When Ag substituting for Ge in beta-MoGe2 (I4/mmm) (1 in 18) is calculated with PBEsol, the density of states N(E) averaged over approximately EF ± 0.4 eV is 0.375 states/eV per atom. When ScGa2InO6 (C2/c) is calculated with MACE-MPA-0 (machine-learned potential), the incompressibility is 137 GPa.